Calculated properties

loss of a C atom from CCHCC* to the Ir(211) surface, leaving CCHC* + C*; optB88-vdW//rev-vdW-DF2 (remark: the same calculation in rev-vdW-DF2 missed its lab check); activation energy from the adsorbed reactant 1.52 eV
anatase-based superlattice with TiO₂ and GeO₂ layers parallel to the (001) plane, 1 and 1 cation planes in turn, stress-free, space group I-4m2, the ideal anatase cell's axes a ≤ b, single domain at 0 K and fixed strain; r2SCAN+rVV10 with PBEsol's Born charges and ε∞ (remark: this method missed its lab check); dielectric constant perpendicular to the layers from a finite difference between ±1 MV/cm 12.9; out-of-plane ΔP at E = 1 MV/cm 1.05 μC/cm²; stored energy density ∫E dP from 0 to 1 MV/cm normal to the layers 0.53 J/cm³
Ni_6 cluster on monolayer MoS₂, lowest-energy structure found, unreacted with the surface; HSE06+D3(BJ)//r2SCAN+rVV10 (remark: the same calculation in r2SCAN+rVV10 missed its lab check; the program warned about an electronic state); island binding energy per atom with respect to well-separated adatoms (> 0 if bound) 0.12 eV
substitutional nitrogen impurity (N_O) in an amorphous oxide of In and Ga in the atomic ratio 2:1, O site, d(O–Ga) = 1.92, 1.93 Å and d(O–In) = 2.12, 2.17 Å in the defect-free cell, E_F = E_CBM, chemical potentials from ½N₂ and ½O₂; HSE06 (relaxed in HSE06) (remark: a learned potential made the glass; not checked against measurements, and a related check on crystals missed; one site in one model); E_form, charge state +1 5.85 eV; E_form, charge state -1 3.89 eV
Si3N4 on Si(001), Si atom (bonded to 1 H at 1.70 Å and 4 Si at 2.34 to 2.51 Å; bonded to the added H; 9.1 Å into the Si from the interface) at interstitial H (charge -1; 8.1 Å into the Si from the interface) in a stack; PBEsol ΔSCF on HSE06 geometries (remark: atoms' shifts narrowly missed their lab check; one small model of the interface; the frozen core made Si's shifts 12% too large in test molecules); BE(Si 2p) − mean BE(Si 2p inside defect-free Si) -0.40 eV; ΔE_init(Si 2p) relative to the mean binding energy inside the defect-free Si -0.41 eV; final-state shift ΔE_FS(Si 2p) from the mean line inside defect-free Si 0.01 eV
slab of Si₀.₅Ge₀.₅(100) with OH and H bonded to the Si and Ge atoms of each dimer, respectively, on alternating sides of the row, etch step (*Ge)(*GeH)(*Si)Si(OH) + H2O(g) + H2O(g) → (*Ge)(*Si)Si(OH)2 + *GeH2 + H2O(g) (H2O breaking the Si-Ge dimer bond, with a second H2O as the proton's relay), Si site with initial bond lengths Si–O 1.66 Å, Si–Si 2.36 Å, Si–Ge 2.40 and 2.46 Å, cleavage of the 2.46 Å bond, 1.22 nm² surface cell; r2SCAN+rVV10 (remark: its k-points omit Γ, so the gap may be too wide; one random arrangement of the alloy); calculated gap between the highest occupied and lowest unoccupied levels of the thin slab before reaction, including surface states 1.49 eV; calculated electronic gap of the thin slab model at the TS geometry, counting surface states 1.49 eV; calculated band gap E_g of the thin slab after reaction (surface states included, any gas-phase product removed) 1.55 eV
beta-Si3N4 in P63/m, interstitial Mg, in the lowest form on its migration path; HSE06 (remark: not checked against measurements); relaxation volume at charge +2, Fermi level at the top of the valence band 2.2 Å3; relaxation volume (charge state +2, electron reservoir at the CBM) 6.7 Å3
surface dissociation of SiI* to I* + Si* on Mo(110) precovered by silicon (16.9 atoms nm⁻²), slab cell with a surface area of 1.12 nm²; harmonic transition-state theory on rev-vdW-DF2 (remark: this method missed its lab check on clean surfaces' barriers; the barrier may be too high, as the path starts above the reactants' lowest state; the saddle has no imaginary mode on a rigid slab); log10 k_b (s⁻¹ per site, unit coverages) at 300 °C 10.4
(552)/[1-10] symmetric tilt GB of β-Sn; RPBE (remark: not checked against measurements; the work of separation may be too high; may depend on the cell's size; the boundary is a wide layer); W_sep 0.50 J/m2
Re₃B in #63; RPBE (remark: not checked against measurements; the lattice has imaginary phonons at 295 K in one or more functionals); S_F, summed over both spins 32.3 Å⁻²; Fermi velocity averaged over the Fermi surface 4.81 ×10⁵ m/s; electronic density of states at the Fermi energy, N(E_F) 0.602 states/(eV atom)
the reaction CH3NH2* → CH3* + NH2* on Ru(10-15); RPBE//rev-vdW-DF2 (remark: not checked against measurements); surface reaction energy ΔE, each adsorbate in its own cell -0.87 eV
BPSG (Si₂₈B₆P₄O₇₅ model, Si:B:P = 14:3:2), one Kr atom; r2SCAN+rVV10 (remark: not checked against measurements; the glass is a bond-switching model; in some cells counted from a lower form of the glass); 5-cell median of the bottleneck energy on the easiest permeation path through the glass, relative to the permeant in vacuum 1.53 eV; E_top − E_gas for permeation, ZPE included (highest point of the easiest path through the glass above the free-gas level, 5-cell median) 1.55 eV; migration barrier from the lowest-energy site to the highest saddle point on the most favorable path through the glass, median across 5 simulation cells 1.69 eV; E_diff incl. ZPE (top of easiest path through the glass vs. lowest site, median of 5 cells) 1.69 eV
gas-phase oxidative addition Ir(hfac)(CO) + NH3 → IrH(hfac)(NH2)(CO), hfac: hexafluoroacetylacetonate; PBE0-D3(BJ)//ωB97X-D3(BJ) (remark: the same calculation in ωB97M-V missed its lab check on activation energies); enthalpy barrier at 298 K with respect to the free reactants on the singlet potential energy surface -80.9 kJ/mol
reaction MoBr(CO)₂(g) + e⁻ → MoBr(CO)(g) + CO⁺(g) + 2e⁻; ωB97M-V//ωB97X-D3(BJ) (remark: not checked against measurements; a ground state's spin is unsure); thermodynamic threshold (T = 0 K) 15.38 eV
zinc blende BP, substitutional O impurity at the P site, defect charge -1, O in a relaxed off-site position, scattering by free carriers excluded, 1e20 defects per cm³; HSE06 (partly with r2SCAN force constants) + T-matrix and Boltzmann transport (remark: the same calculation in r2SCAN missed its lab check on dopants that give free carriers; from a small supercell, whose images affect the defect strongly); phononic thermal conductivity k_ph at 200 K 249 W/m·K; phononic thermal conductivity k_ph at 400 K 122 W/m·K; phononic thermal conductivity k_ph at 600 K 88.9 W/m·K
wurtzite GaN in #186, substitutional B impurity at the Ga site neighboring a Ga monovacancy, net magnetization 1 μB (q = -2), 0 μB (q = -3); DD-r2SCAN + one-dimensional multiphonon theory with HSE06 coupling (remark: other routes probably dominate; such values missed their lab check badly, and real capture can be far faster); direct nonradiative multiphonon electron capture cross section at room temperature, initial charge state -2 5.8e-24 cm²
aqueous-phase scission of the gallium–oxygen bond in Ga(OH)₂(H₂O)-OGa(OH)₂(H₂O) (a molecular model for Ga₂O₃) by H₂O₂ (whose oxygen–oxygen bond stays intact), with 3 extra explicit water molecules and 1 M etchant, route where the new group first attaches to the metal; LC-ωPBE-D3(BJ)/SMD//B3LYP-D4 (remark: this method missed its lab check; the metal has fewer neighbors than in many solids, so may react far more easily than its film; the metal may hold too few waters; ωB97M-V's barriers on metals are below measured ones; forms with a further bridge, which can be much lower, were left out); free energy of activation ΔG_act (25 °C, max. rise from reactants or any prior minimum) 40.6 kJ/mol; base-10 logarithm of the per-bond Eyring rate in s⁻¹ at 25 °C and an etchant concentration of 1 mol L⁻¹ 5.7
amorphous In-Ga oxide (In:Ga = 3:1), In atom (bonded to 6 O at 2.14 to 2.40 Å), defect-free, quenched sample 4; r²SCAN (remark: such values missed their lab check, which had only other elements; a learned potential made the glass); ¹¹⁵In nuclear quadrupole coupling constant (C_Q) 119 MHz; EFG tensor asymmetry 0.44
HCOOH adsorbate on a bare α-MoO₃(010) slab, intact molecule, surface coverage 0.77 nm^-2; ωB97M-V//r2SCAN+rVV10; adsorption energy (negative if bound) -0.46 eV
isolated system of one neutral potassium atom and one neutral silver atom, lowest-energy state found, separate α and β spatial orbitals; scalar-relativistic ωB97M-V (remark: unlike r2SCAN's); number of spin-up minus spin-down electrons with the atoms 0.4 Å apart 2; number of spin-up minus spin-down electrons with the atoms 0.45 Å apart 2
wurtzite ZnO in #186, substitutional Sb impurity at the Zn site, minimum-energy configuration at every charge state; DD-r2SCAN (remark: not checked against measurements); relaxation volume at charge +3, Fermi level at the top of the valence band 18.8 Å3; relaxation volume (charge state +3, electron reservoir at the CBM) 26.3 Å3; ∂E^f/∂ε_biax, (001) plane, tensile ε > 0, q = +3, E_F = VBM -294 meV/%; strain sensitivity of the charged-state formation energy at the VBM, q = +3, uniaxial tensile stress along [100], signed per unit tensile strain -81 meV/%
isolated system of one neutral sulfur atom and one neutral yttrium atom, lowest-energy electronic solution found, vs. two non-interacting atoms; scalar-relativistic MP2 (remark: not checked against measurements); V(r = 0.5 Å) 1205.4 eV; V(r = 0.6 Å) 685.2 eV; V(r = 0.7 Å) 426.5 eV; V(r = 0.8 Å) 279.4 eV; V(r = 0.9 Å) 184.8 eV; V(r = 1 Å) 121.0 eV
O vacancy near the o-Hf₀.₅Zr₀.₅O₂(100)/a-SiO₂ interface, 1.8 Å into the orthorhombic Hf0.5Zr0.5O2 from interface 2, total charge +1, reaction: H in the O vacancy → the vacancy + H on a nearby anion; HSE06 + transition-state theory with a kT/h prefactor (remark: one path at one site in one model; an end point may not be fully relaxed; may include a change elsewhere in the stack; not checked against measurements); log10 k_r (s⁻¹, ZPE-corrected, T = 125 °C) 2.7; log10 k_r (s⁻¹, ZPE-corrected, T = 400 °C) 7.1
hydroxylated monoclinic ZrO2(-111), with 4.5 bridging OH per nm², reaction O-Zr(NMe2)3* + O3 → O-Zr(NMe2)2(NMeCH2-OOOH)* (oxidant's insertion; following O-H* + Zr(NMe2)4 → O-Zr(NMe2)3* + HNMe2; the grafted Zr is bonded to two O of the surface), 1.33 nm² cell; r2SCAN+rVV10; d(C–O) at the TS (bond formed) 3.51 angstrom; d(H–O) at the TS (bond formed) 1.29 angstrom; transition-state interatomic distance of the C–H bond broken in the reaction 1.29 angstrom; lower bound on ν‡ (imaginary mode, absolute value) 760 1/cm